[HSE06 ΔSCF on r2SCAN geometries] bixbyite Y2O3, zinc atom occupying an yttrium lattice site (Zn_{Y}), charge -1, on the Y site with 6 O at 2.28 Å, atom: Y with 6 O at 2.23 to 2.34 Å, 3.4 Å from the defect (remark: such values missed their lab check, which had only other elements): yttrium 3d core-electron binding energy minus its value at the same site in the defect-free lattice = -0.38 eV, Y 3d binding energy minus its site-averaged value in the defect-free lattice = -0.40 eV